Calculated properties

crystal	system	theory	remark	result
TaCl$_5$ adsorbed on the α-cristobalite SiO$_2$ (101) surface with 2.4 OSiMe3 nm⁻² and 2.4 OH nm⁻²	molecular adsorption, coverage 0.61 nm⁻²	ωB97M-V//r2SCAN+rVV10	not checked against measurements; distant slab atoms move, so it may depend on the cell's size; one of several forms of this termination	adsorption energy (negative if bound) -1.09 eV
AlMe3 adsorbed on amorphous InGaZnO4 with 6.9 OH per nm²	molecular adsorption, coverage 0.86 nm⁻²	HSE06-D3//r2SCAN+rVV10	not checked against measurements; one small patch, and a learned potential made the glass; counts from the monomer, though the vapour can be largely dimers; the surface is metastable, as it has a lower form; at best metastable, as a reacted form is lower in r2SCAN+rVV10	adsorption energy (negative if bound) -1.87 eV
PCl3 adsorbed on bare anatase TiO2(101)	coverage 0.86 per nm², intact	HSE06-D3//r2SCAN+rVV10	not checked against measurements; at best metastable, as a reacted form is lower in r2SCAN+rVV10	adsorption energy (negative if bound) -0.83 eV
SF4 adsorbed on Si(100)-(2×1), with one Cl on each dimer atom	coverage 0.85 per nm², intact	ωB97M-V//r2SCAN+rVV10	not checked against measurements; at best metastable, as a reacted form is lower in r2SCAN+rVV10	adsorption energy (negative if bound) -0.24 eV
TiCl$_4$ on monoclinic HfO$_2$(001) after fluorination to 7.6 bridging F per square nanometre	molecular adsorption, coverage 0.95 nm⁻²	rev-vdW-DF2//r2SCAN+rVV10	not checked against measurements; one of several forms of this termination; the surface is metastable, as it has a lower form	adsorption energy (negative if bound) -1.66 eV
aniline adsorbed on a free monolayer of WSe2	molecular adsorption, coverage 0.66 nm⁻²	ωB97M-V//r2SCAN+rVV10	not checked against measurements	adsorption energy (negative if bound) -0.74 eV
SiMe3(OEt) adsorbed on bare RuO2(110)	molecular adsorption, coverage 0.85 nm⁻²	rev-vdW-DF2	the same calculation in r2SCAN+rVV10 missed its lab check	adsorption energy (negative if bound) -1.76 eV
SiI$_4$* on Si-terminated t-MoSi$_2$(112)	-	r2SCAN+rVV10//rev-vdW-DF2	the same calculation in rev-vdW-DF2 missed its lab check; an adsorbate has partly split; some starts fell apart, so it may be short-lived	adsorption energy (negative if bound) -1.98 eV; formation energy (against HI(g), SiH4(g) and H2(g)) -4.74 eV